Computed values

When the thermal Ir ALD process (precursor: (1,5-cyclooctadiene)(ethylcyclopentadienyl)iridium(I), reactant: H2, substrate: Ir(100)) (doses: 10 Pa for 2 s then 100 Pa for 10 s, with 5 s purges, cod: 1,5-cyclooctadiene) is calculated with a mean-field microkinetic model on optB88-vdW//rev-vdW-DF2 (worse than guessing on published processes) (remark: this model missed its lab check; the model has no sink for the precursor's carbon, so any that stays limits growth; no growth of Ir; that may be false, as this functional puts deposition too far uphill), the net growth per cycle (GPC) of Ir at 100 °C is 0.00 atoms/nm² and the net growth per cycle (GPC) of Ir at 200 °C is 0.00 atoms/nm².